Ca3AuIn3Si2 (P-62m, #189) / DFT (r2SCAN) / DOS at EF with SOC: 0.15 per eV per atom
Ba2RhIr3Sn4 (P-4m2) / DFT (r2SCAN) (remark: metallic, and in good metals electrons carry most of the heat) / Pugh's ratio B/G: 3.62 / speed of longitudinal sound waves: 3.70 km s⁻¹ / transverse acoustic velocity: 1.66 km s⁻¹ / average sound velocity: 1.87 km s⁻¹ / Debye temperature (ΘD): 195 K / glass limit of κ_lat: 0.48 W/m·K
RbKNpO4 (I4mm) / hybrid DFT (HSE06) / calculated minimum vertical gap between the valence and conduction bands: 3.53 eV
ScRh4ZnIn2 (P4/mmm, #123) / DFT (r2SCAN) / average Sc Bader charge: 1.60 e / average Rh Bader charge: -0.79 e / average Zn Bader charge: 0.43 e / average In Bader charge: 0.57 e